CsNpTaO6 in Imma | r2SCAN+U | net spin moment 0.00 μ_B/atom
Tl2Ca2PuO6 in C2/m | r2SCAN meta-GGA | Pu-site μ_spin magnitude (incl. SOC) 1.86 μB | net spin moment μS from a spin-orbit calculation 1.86 μB per formula unit
CaPd3P2 in C2/m | r2SCAN meta-GGA | C11 173 GPa | C12 85.4 GPa | C13 96.0 GPa | C22 172 GPa | C23 104 GPa | C33 179 GPa
Y2Mn12P7 in P-6 | r2SCAN meta-GGA | C11 193 GPa | C12 34.5 GPa | C13 43.6 GPa | C33 167 GPa | C44 83.0 GPa
ordered K3OBr0.5Cl0.5 in Cmmm | r2SCAN+rVV10 | volume per atom 26.7 A^3/atom
NaCrF6 in Pnma | r2SCAN+U | effective density of states for holes at T = 300 K 2.4e+21 per cm³ | VB1–VB2 splitting in the spin channel of the VBM 0.00 eV | ΔE to VB top of opposite spin 1.11 eV
LiTmIn2Cl6 in P21/c | r2SCAN+rVV10 | energy separation between the two highest valence bands 0.00 eV
LiSnCl3 in R3c | r2SCAN+rVV10 | electron effective mass for density of states calculations 2.2 m₀ | conduction band effective density of states Nc at 300 K 8.2e+19 per cm³ | ΔE to next CB 0.51 eV | hole effective mass 6.8 m₀ | hole DOS mass mdh 19 m₀ | effective density of states for holes at T = 300 K 2e+21 per cm³
Mg4Ag5 in Immm | r2SCAN meta-GGA | mean Mg Bader volume 6.8 Å³ | mean Ag Bader volume 27.2 Å³
La3Cu2Au in P-3m1 | r2SCAN meta-GGA | minimum La–Cu interatomic distance 3.07 Å | minimum La–Au interatomic distance 3.21 Å
CuZnTe2 in R3m | r2SCAN+rVV10 | bulk modulus B 58 GPa
Sr2Pt4In3Sb in P-4m2 | r2SCAN meta-GGA | hyperbolic bandwidth 0.00 eV | mean imaginary part of the interband dielectric function from 800 to 2500 nm 39
Ba2PdPt2 in Immm | r2SCAN meta-GGA | real part ε1 of the complex permittivity for 633 nm light 4.4 | imaginary permittivity ε″ at 633 nm 11
Fr4MnSb2Cl12 in R-3m | r2SCAN+U+rVV10 | volume per atom 31.5 A^3/atom
AgPdPtF6 in P4_2nm | r2SCAN shifted to the HSE06 gap | zero-frequency electronic refractive index 2.73 | high-frequency dielectric constant 7.44 | optical birefringence (λ → ∞) 0.329 | birefringence at 589 nm 0.647 | E_onset (direct absorption, α = 1/μm) 1.26 eV | computed E_onset − Eg 0.01 eV
LaNi2Sn in Pmma | r2SCAN meta-GGA (remark: metallic, and in good metals electrons carry most of the heat) | bulk-to-shear modulus ratio 3.14 | P-wave velocity VP 3.74 km s⁻¹ | sound velocity vT (shear mode) 1.77 km s⁻¹ | Debye-averaged speed of sound 1.99 km s⁻¹ | Debye temperature 219 K | minimum lattice contribution to the thermal conductivity 0.55 W/(m·K)
C6H15BaO13P3 in P-1 | r2SCAN+rVV10 | Ba 5p electron count per atom (filled states) 6.0 | mean energy of the filled barium 5p states measured from the valence band edge -9.74 eV | H 1s electron count per atom (filled states) 0.4 | mean energy of the filled hydrogen 1s states measured from the valence band edge -6.27 eV | C 2p electron count per atom (filled states) 3.0 | mean energy of the filled carbon 2p states measured from the valence band edge -4.06 eV
CaCeCuS4 in P2_1/m | r2SCAN meta-GGA | net spin moment 0.00 μ_B/atom
La2Pd5P2 in P4/mmm | r2SCAN meta-GGA | volume per atom 18.2 A^3/atom
Li2SrMnCl8 in P-1 | r2SCAN+U+rVV10 | VB1–VB2 splitting in the spin channel of the VBM 0.00 eV
Li2PtI6 in R-3 | r2SCAN+rVV10 shifted to the HSE06 gap | computed E_onset − Eg 0.33 eV | E_onset (direct absorption, α = 10/μm) 2.17 eV | α_dir(589 nm) 3.2 per μm | ideal solar cell efficiency η (thickness L = 0.5 μm, direct absorption) 16.8 %
Ta3Se4 in P6_3/m | r2SCAN meta-GGA | PDOS(EF) of tantalum 5d orbitals per eV per atom of Ta 0.75 | PDOS(EF) of selenium 4p orbitals per eV per atom of Se 0.15
CrVO3 in R-3 | HSE06 hybrid DFT | maximum magnitude of the atomic-sphere moment μ(Cr) 2.44 μB | maximum magnitude of the atomic-sphere moment μ(V) 1.53 μB
Ca2Ni2Cu in Immm | r2SCAN meta-GGA | C11 129 GPa | C12 68.1 GPa | C13 32.2 GPa | C22 115 GPa | C23 41.3 GPa | C33 105 GPa